{"compound": "gas-phase reaction MoO(OEt)4 → MoO(OEt)3 + OEt", "method": "a collision-limit estimate on CCSD(T)//PBE0-D3(BJ)", "remark": "not checked against measurements", "upper-bound log10 k(p→∞) at 200 °C, with k in s⁻¹": -10.0, "upper-bound log10 k(p→∞) at 300 °C, with k in s⁻¹": -4.5, "upper-bound log10 k(p→∞) at 400 °C, with k in s⁻¹": -0.7}
{"compound": "gas-phase reaction SrEt2 → SrEt + Et", "method": "a collision-limit estimate on ωB97M(2)//PBE0-D3(BJ)", "remark": "not checked against measurements", "upper-bound log10 k(p→∞) at 200 °C, with k in s⁻¹": 0.4, "upper-bound log10 k(p→∞) at 300 °C, with k in s⁻¹": 3.7, "upper-bound log10 k(p→∞) at 400 °C, with k in s⁻¹": 5.9}